[r2SCAN] trigonal Bi2Ag5Cs [P3m1]: density = 7.884 g/cm³, mean distance to the nearest neighbour = 2.961 Å, lattice constant a = 4.821 Å, lattice constant c = 11.41 Å, mean distance from the Ag site to its first shell of neighbours = 3.044 Å
[r2SCAN] rhombohedral AlB4N5 [R3m], biaxially strained by -0.5% in the (0001) plane: theoretical band gap = 3.38 eV